According to HSE06-D3(BJ)//r²SCAN+rVV10, the etch step (*Si)2(*SiH)SiF + HF(g) → (*Si)2SiF2 + *SiH2 (HF breaking the Si-Si dimer bond; doped with P; P in place of a subsurface Si, two bonds from the site) on dimerized Si(100)-(2×1) with one terminal Si-H bond per dimer atom (computational cell spanning 1.18 nm² in the surface plane) (remark: not checked against measurements; a state is metallic, and so sensitive to the k-mesh; its electronic state is in doubt) has an adsorption energy before reaction (negative if bound) of -0.33 eV.

According to ωB97M-V//r²SCAN+rVV10 with a CCSD(T) cluster correction, the reaction O-SiH2(NEt2)* + NH3 → O-SiH2(NH2)* + HNEt2 (co-reactant's ligand exchange; following O-H* + SiH2(NEt2)2 → O-SiH2(NEt2)* + HNEt2; the grafted Si is bonded to one O of the surface) on OH-terminated α-cristobalite SiO2(101), 4.9 single SiOH/nm² (cell cross-section 1.63 nm² parallel to the surface) (remark: not checked against measurements) has an adsorption energy before reaction (negative if bound) of -0.48 eV, a reaction energy (from the separated reactants to the separated products) of 0.13 eV, a reaction energy (from the separated reactants to the adsorbed products, before desorption) of -0.36 eV and a desorption energy of the gaseous product of 0.49 eV.